When the (11-1) surface of Cu5GaSi2Se8 [P1] is calculated with r²SCAN (remark: may be polar), the specific surface energy is 0.39 J/m^2.
We ran r²SCAN+rVV10 on the (001) facet of LiMgMnIn13GaAs16 [P1, No. 1] and found that its specific surface energy is 0.71 J/m^2.
When the (131) surface of Nb5N8 [Cmm2] is calculated with r²SCAN (remark: perhaps lowered by a distortion), the specific surface energy is 1.28 J/m^2.
We ran r²SCAN on the (311) facet of ZrPt6Sn [Fm-3m, No. 225] and found that its specific surface energy is 1.94 J/m^2.
When the (130) facet of Lu6Sc5SiO17N [Cm, No. 8] is calculated with r²SCAN, the specific surface energy is 1.19 J/m^2.
When the (105) facet of AcRu2Ge2 [I4/mmm, No. 139] is calculated with PBEsol, the specific surface energy is 1.49 J/m^2.
We ran r²SCAN on the (010) facet of Mg2Ni2Ir11Cu3Zn2 [Pmm2, No. 25] and found that its specific surface energy is 1.72 J/m^2.
We ran r²SCAN on the (310) surface of Ba5SrMg2Si4O16 [C2] and found that its specific surface energy is 0.93 J/m^2.
When the (100) facet of Hf3BN [Pnma, No. 62] is calculated with r²SCAN, the specific surface energy is 2.66 J/m^2.
We ran r²SCAN on the (010) facet of ScHf2Ge3 [Pnma, No. 62] and found that its specific surface energy is 1.31 J/m^2.
We ran r²SCAN on the (100) surface of ZnInSnN3 [Pnnm] and found that its specific surface energy is 0.78 J/m^2.
We ran r²SCAN on the (011) facet of MnP-type MoAs and found that its specific surface energy is 1.38 J/m^2.
When the (321) facet of Ta2FeCo3Al2 [Pn-3m, No. 224] is calculated with r²SCAN, the specific surface energy is 2.97 J/m^2.
We ran r²SCAN on the (10-10) surface of Mg3Pt3Au2B [P-62m] and found that its specific surface energy is 1.24 J/m^2.
We ran r²SCAN on the (0001) facet of hexagonal close-packed Tc and found that its specific surface energy is 2.34 J/m^2.
We ran r²SCAN on the (10-1) facet of Ti4Os5Ge [P2_1/m, No. 11] and found that its specific surface energy is 3.08 J/m^2.
When the (010) facet of MgZnBeTe3 [Cc, No. 9] is calculated with r²SCAN, the specific surface energy is 0.32 J/m^2.
We ran r²SCAN on the (10-11) surface of Hf2Hg [P63/mmc] and found that its specific surface energy is 1.45 J/m^2.
When the (111) facet of Pt6CuTe [Fm-3m, No. 225] is calculated with r²SCAN+rVV10, the specific surface energy is 1.20 J/m^2.
We ran r²SCAN on the (20-23) facet of MnGe [P6_3/mmc, No. 194] and found that its specific surface energy is 1.26 J/m^2.
We ran r²SCAN on the (010) facet of AgCu2PS4 [Pmn2_1, No. 31] and found that its specific surface energy is 0.21 J/m^2.
We ran r²SCAN on the (20-21) facet of TiSi15C16 [P3m1, No. 156] (remark: may be polar) and found that its specific surface energy is 3.13 J/m^2.
When the (001) surface of PbHfO3 [Pbam] is calculated with r²SCAN, the specific surface energy is 0.88 J/m^2.
When the (110) facet of K3PtO4 [Pnnm, No. 58] is calculated with r²SCAN, the specific surface energy is 0.18 J/m^2.
We ran r²SCAN+rVV10 on the (301) surface of Li3AgZn2In2Al2S10 [P1] (remark: may be polar) and found that its specific surface energy is 0.70 J/m^2.
We ran r²SCAN on the (100) facet of Mn6AlSi [P4/mmm, No. 123] and found that its specific surface energy is 1.98 J/m^2.
We ran r²SCAN+rVV10 on the (01-12) facet of Y5Zr3N8 [R-3m, No. 166] and found that its specific surface energy is 1.55 J/m^2.
When the (101) facet of TiMo7N12 [Cm, No. 8] is calculated with PBEsol, the specific surface energy is 1.98 J/m^2.
We ran PBEsol on the (001) surface of Ba4La2Cu5TaO14 [P4/mbm] and found that its specific surface energy is 1.24 J/m^2.
We ran r²SCAN on the (013) facet of Ba6Lu2Al4O15 [P2/c, No. 13] and found that its specific surface energy is 1.13 J/m^2.
When the (10-10) facet of TaMoC2 [P6_3/mmc, No. 194] is calculated with r²SCAN, the specific surface energy is 2.39 J/m^2.
We ran r²SCAN on the (012) facet of Bi23IrO36 [P1, No. 1] (remark: may be polar) and found that its specific surface energy is 0.39 J/m^2.